r²SCAN run on ordered K0.5Na0.5SrCl3 in R3, +1.5% strain applied along the [11-20] axis finished: average volume per atom = 31.2 Å^3/atom
vdW-DF run on 1T-NbS2, +2% strain applied along the [11-20] axis finished: electronic density of states near the Fermi level (within about 0.2 eV) = 0.658 states/eV per atom, average vF = 4.145 10⁵ m/s
PET-MAD-S 1.6 (machine-learned potential) run on YNbIr2Sb2 in Pmn21 finished: wavenumber of the lowest-lying optical phonon at the Brillouin zone centre (negative if imaginary) = 56.99 1/cm
HSE06 run on Cd2Hg3S2Se3 in Cm, -1.2% biaxial strain in the (100) plane finished: calculated energy band gap = 0.63 eV